At the r2SCAN on HSE06 geometries level, As on N's site next to Fe on Ga's site in wurtzite GaN (P63mc) (charge -1, spin 2, about C1 symmetry, nucleus: Ga with 4 N at 1.90 to 1.96 Å, 3.26 Å from the atom with the most spin) (remark: the isotropic part lacks core polarization; in a test radical the isotropic part was over 25% off the all-electron value) shows an isotropic ⁶⁹Ga hyperfine coupling a of 11.4 MHz and an axial ⁶⁹Ga hyperfine coupling b (A∥ = a + 2b) of 0.77 MHz.